r²SCAN+rVV10 predicts that Hf(NEtMe)4 adsorbed on Ru(0001), with a full layer of H in fcc hollows (coverage 0.63 per nm², intact) (remark: at best metastable, as a reacted form is lower in r2SCAN+rVV10) has a Bader charge on the adsorbate (net, positive for electron loss) of 0.14 e and a work function shift upon adsorption of -0.69 eV.